Calculated properties

formula, case, functional, remark, result
rutile TiO2 with 1 Sc for Ti and 1 V for Ti in 16 formula units, "lowest arrangement found, stress-free, space group Cm", r2SCAN+rVV10, not checked against measurements, effective number of nearest neighbors around V 4.8; maximum deviation of vanadium from its ideal crystallographic position 0.20 Å; average bond length at the Sc sites 2.070 Å; shortest nearest-neighbour bond length at Sc sites 2.039 Å; effective number of nearest neighbors around Sc 6; maximum deviation of scandium from its ideal crystallographic position 0.04 Å
the aqueous cleavage of the Si-H bond of SiF3-H by water (helped by H3PO4), "3 further explicit waters, etchant at 1 mol/L, associative path", ωB97M-V/SMD//B3LYP-D4, this method missed its lab check, "electronic energy change on forming the reactant complex from the isolated reactants -25.1 kJ/mol; TS1 electronic energy relative to infinitely separated reactants (Si-O bond forming, H transferring) 4.6 kJ/mol; electronic energy of the adduct intermediate relative to the separated reactants -38.9 kJ/mol; ΔE‡_elec (separated reactants → TS2, Si–H bond rupture with H transfer) 30.2 kJ/mol; electronic energy of the exit-channel complex relative to the separated-reactant asymptote -103.6 kJ/mol"
amorphous In-Ga-Zn oxide (In:Ga:Zn = 2:1:3), "Ga atom (bonded to 4 O; 3.43 Å from the defect) at interstitial H (charge -1; as H on metal; nearest metals Ga at 1.6 Å, Zn at 1.9 Å, Zn at 3.1 Å, In at 3.2 Å and In at 3.3 Å)", HSE06 on r2SCAN geometries, such values missed their lab check; a learned potential made the glass; usually not the lowest form at this charge; includes a lasting rearrangement of the glass, C_Q(⁷¹Ga) 8.2 MHz
amorphous InGaZnO_x (In/Ga/Zn molar ratio 1/1/2), "O atom (bonded to 1 In, 1 Ga and 1 Zn; 3.44 Å from the defect) at an O vacancy (charge +2; the missing O was bonded to 1 Ga and 2 Zn; nearest metals Zn at 2.4 Å, Zn at 2.5 Å, Ga at 3.0 Å, Zn at 3.1 Å and Ga at 3.3 Å)", HSE06 on r2SCAN geometries, such values missed their lab check; a learned potential made the glass, ¹⁷O NMR quadrupolar coupling parameter C_Q 6.24 MHz
amorphous InGaZnO4 (a-InGaZnO4), "O atom (bonded to 1 In, 1 Ga and 1 Zn; 3.07 Å from the defect) at an O vacancy with one H 2.7 Å away (charge -1; as H on metal; the missing O was bonded to 1 In and 3 Zn; the metals nearest to the vacant site are In at 1.4 Å, Zn at 2.2 Å, Zn at 2.4 Å, Zn at 3.0 Å and In at 3.2 Å)", HSE06 on r2SCAN geometries, "such values missed their lab check; a learned potential made the glass; metals trap two of the electrons, and in HSE06 such forms are almost never as stable as charge +1; includes a lasting rearrangement of the glass", ¹⁷O NMR quadrupolar coupling parameter C_Q 6.18 MHz
H interstitial in an amorphous In-W mixed oxide (In:W = 14:1 by moles of metal), "156-atom supercell, sample 4, E_F at the CBM, referenced to ½H2", HSE06, "a learned potential made the glass; the activation energy is too high, to judge by measurements on In-Ga-Zn oxides", "E_form,min + E_mig (long-range), charge +1 -0.33 eV"
grain boundary diffusion of As along the Σ5 (310)[001] symmetric tilt grain boundary in fcc Rh, -, RPBE, the same calculation in r2SCAN missed its lab check, "segregation energy from the Rh lattice interior, most stable bulk site as reference (negative = stable segregation) -0.96 eV"
β-Si3N4, "complex of a nitrogen monovacancy and substitutional titanium on the silicon site (V_N–Ti_Si), N site surrounded by 3 Si atoms averaging 1.73 Å away, m_tot(q = +3) = 0 μB, m_tot(q = +2) = 1 μB, q = +2 not in its ground-state configuration", HISS, it has rearranged away from the named sites; one charge is never the lowest (negative U), mass-weighted displacement ΔQ between charge states +3 and +2 1.18 amu^½ Å; largest atomic displacement between the +3 and +2 charge states 0.11 Å